Simulation summary

With HSE06-D3(BJ)//r²SCAN+rVV10, we obtain for bis(ethylcyclopentadienyl)ruthenium adsorbed on a full inhibitor layer of (diethylamino)trimethylsilane (bound by SiMe3(NEt2) + H* → SiC3H9* + C4H11N; 0.7 per nm²) on methylated amorphous SiO2 with 2.8 × 10¹⁴ Si-CH3/cm² and 1.4 × 10¹⁴ OH/cm² (SiOCH model) (lateral cell area: 1.45 nm²) (remark: not checked against measurements; one patch of a glass that a learned potential made; the slab may have a lower form) a molecular adsorption energy (negative if bound) of -0.91 eV. Calculations on Ru(CH3)Cl3* → RuCl3* + CH3* on Al-terminated RuAl(100) with harmonic transition-state theory on r²SCAN+rVV10//rev-vdW-DF2 (remark: the same calculation in rev-vdW-DF2 missed its lab check on barriers; further bonds break past the saddle) yield a log10 of the forward rate constant in s⁻¹ (200 °C) of -1.3, a log10 of the forward rate constant in s⁻¹ (300 °C) of 1.1 and a log10 of the forward rate constant in s⁻¹ (400 °C) of 2.9.